Calculated properties

YPt$_{6}$Sb (P4/mmm)
functional: r²SCAN
L* (CIELAB colour): 79
a* (CIELAB colour): 1
CIELAB b* (+ yellow, − blue): -3
C*: 3

Tl$_{3}$La$_{2}$PuTe$_{6}$ (C2/m)
functional: HSE06
theoretical smallest direct gap: 1.42 eV